Simulation summary

At the GGA-PBE level, KBiF6 (Ia-3) shows a formation energy from the elements of -2.2 eV/atom. According to GGA-PBEsol, rhombohedral Ga5As4Sb (No. 160) has a formation energy from the elements of -0.3 eV/atom. According to GGA-PBE, Ti2Fe3Ga (P63/mmc) (remark: doubtful) has a formation energy from the elements of -0.4 eV/atom. At the PBE+D3(BJ) level, rhombohedral Ti2Cl3Br3 (No. 146) shows a formation energy from the elements of -1.6 eV/atom. At the GGA-PBE level, Hf2GeSi3 (C2) (remark: doubtful: it includes the strain energy of another functional's geometry) shows a formation energy from the elements of -0.5 eV/atom. At the PBE+D3(BJ) level, SnSiGe2 (Pmn21) (remark: doubtful: it includes the strain energy of another functional's geometry) shows a formation energy from the elements of 0.1 eV/atom. According to r²SCAN, rhombohedral Cd2TiSnO6 (cadmium titanium tin oxide) (No. 146) has a formation energy from the elements of -2.1 eV/atom. At the AM05 level, hexagonal Ni2Si (nickel silicide) (No. 189) shows a formation energy from the elements of -0.7 eV/atom. Experimentally, Ni2Si (anti-PbCl2 type, low-temperature form, Pnma) has a formation enthalpy of -132 kJ/mol (298 K). At the vdW-DF-C09 level, hexagonal MoP (molybdenum phosphide) (No. 187) (remark: doubtful: it includes the strain energy of another functional's geometry) shows a formation energy from the elements of -0.7 eV/atom. At the SCAN level, monoclinic GeHfN2O (No. 8) (remark: doubtful: it includes the strain energy of another functional's geometry) shows a formation energy from the elements of -1.5 eV/atom. According to GGA-PBE, spinel Si2GeN4 has a formation energy from the elements of -0.7 eV/atom. At the PET-OMAD-S (machine-learned potential) level, cubic Li4ZnCd3As4 (lithium zinc cadmium arsenide) (No. 215) shows a formation energy from the elements of -0.5 eV/atom.